DFT results

Q: What does harmonic transition-state theory on r2SCAN+rVV10//rev-vdW-DF2 give for the formation of HCOO* and H* from HCOOH* on the Rh(111) slab with Cp preadsorbed at a surface density of 1.3 nm⁻² (surface cell area 1.57 nm²) (remark: the same calculation in rev-vdW-DF2 missed its lab check on clean surfaces' barriers; the slab's lower magnetic state isn't used)?
A: The log10 k_fwd (s⁻¹) at 200 °C is 11.9, the log10 k_fwd (s⁻¹) at 300 °C is 12.0, the log10 k_fwd (s⁻¹) at 400 °C is 12.2 and the log10 of the reverse rate constant in s⁻¹ at 300 °C, per site at unit coverages is 3.5.

Q: What does harmonic transition-state theory on RPBE//rev-vdW-DF2 give for the reaction Ru(CH3)(Cp)* → Ru(CH3)* + (Cp)* on Ru(0001) (remark: an adsorbate's ring lies on the surface, and has nearly left its metal; DFT didn't follow the whole path)?
A: The log10 k_fwd (s⁻¹) at 200 °C is 8.9, the log10 k_fwd (s⁻¹) at 300 °C is 9.6 and the log10 k_fwd (s⁻¹) at 400 °C is 10.2.

Q: What does harmonic transition-state theory on r2SCAN+rVV10//rev-vdW-DF2 give for the reaction Al(CH3)2Cl* → Al(CH3)Cl* + CH3* on Al/Ru-terminated RuAl(110) (remark: the same calculation in rev-vdW-DF2 missed its lab check on barriers; it probably has a faster way to split; the slab's lower magnetic state isn't used)?
A: The log10 k_fwd (s⁻¹) at 200 °C is 11.7, the log10 k_fwd (s⁻¹) at 300 °C is 11.8, the log10 k_fwd (s⁻¹) at 400 °C is 11.9, the log10 of the reverse rate constant in s⁻¹ at 300 °C, per site at unit coverages is 9.1 and the log10 of the reactive sticking probability at 300 °C is 0.0.

Task: estimate the harmonic transition-state theory on optB88-vdW//rev-vdW-DF2 result for *CHCHCO → *CHCHC + *O over Ir(100) (remark: the same calculation in rev-vdW-DF2 missed its lab check on barriers).
Answer: log10 k_fwd (s⁻¹) at 200 °C 3.1, log10 k_fwd (s⁻¹) at 300 °C 4.6, log10 k_fwd (s⁻¹) at 400 °C 5.7 and log10 of the reverse rate constant in s⁻¹ at 300 °C, per site at unit coverages 6.0